Computed values

Crystal, Space group, Theory, Result
PbInCrCl6, "P312, No. 149", r2SCAN+U+rVV10, Bader partial charge averaged over Pb sites 1.34 e; Bader partial charge averaged over In sites 0.87 e; Bader partial charge averaged over Cr sites 1.66 e; Bader partial charge averaged over Cl sites -0.65 e
scandium sesquichloride, "C2/m, No. 12", r2SCAN+rVV10, Bader partial charge averaged over Sc sites 1.14 e; Bader partial charge averaged over Cl sites -0.76 e
LaAgNb2O7, "I-4m2, No. 119", DFT-r2SCAN, Bader partial charge averaged over Ag sites 0.74 e; Bader partial charge averaged over La sites 2.20 e; Bader partial charge averaged over Nb sites 2.85 e; Bader partial charge averaged over O sites -1.23 e
Hf2Pd2GaSb, I-42d, DFT-r2SCAN, Bader partial charge averaged over Hf sites 1.74 e; Bader partial charge averaged over Pd sites -1.46 e; Bader partial charge averaged over Ga sites -0.15 e; Bader partial charge averaged over Sb sites -0.41 e
Rh2CuZn3, "P4/mmm, No. 123", DFT-r2SCAN, Bader partial charge averaged over Rh sites -0.53 e; Bader partial charge averaged over Cu sites -0.08 e; Bader partial charge averaged over Zn sites 0.38 e
AuAsTe, "P-1, No. 2", r2SCAN+rVV10, Bader partial charge averaged over Au sites -0.20 e; Bader partial charge averaged over As sites 0.10 e; Bader partial charge averaged over Te sites 0.10 e
Ba3GeN, "C2/m, No. 12", r2SCAN+rVV10, Bader partial charge averaged over Ba sites 1.16 e; Bader partial charge averaged over Ge sites -1.65 e; Bader partial charge averaged over N sites -1.84 e
Pd6InO8, Fm-3m, DFT-r2SCAN, Bader partial charge averaged over Pd sites 0.96 e; Bader partial charge averaged over In sites 1.97 e; Bader partial charge averaged over O sites -0.97 e
In6Te7, "P21/m, No. 11", r2SCAN+rVV10, Bader partial charge averaged over In sites 0.76 e; Bader partial charge averaged over Te sites -0.65 e
C2H9N2O5PTi, P21/c, r2SCAN+U+rVV10, Bader partial charge averaged over N sites -1.17 e; Bader partial charge averaged over H sites 0.29 e; Bader partial charge averaged over Ti sites 2.41 e; Bader partial charge averaged over C sites 0.33 e; Bader partial charge averaged over P sites 3.88 e; Bader partial charge averaged over O sites -1.44 e
CoRh4Ir5, "P4/mmm, No. 123", DFT-r2SCAN, Bader partial charge averaged over Co sites 0.47 e; Bader partial charge averaged over Rh sites 0.11 e; Bader partial charge averaged over Ir sites -0.18 e
C10H14MnN4O8, "P-1, No. 2", r2SCAN+rVV10, Bader partial charge averaged over Mn sites 1.57 e; Bader partial charge averaged over C sites 0.57 e; Bader partial charge averaged over O sites -1.27 e; Bader partial charge averaged over N sites -0.73 e; Bader partial charge averaged over H sites 0.42 e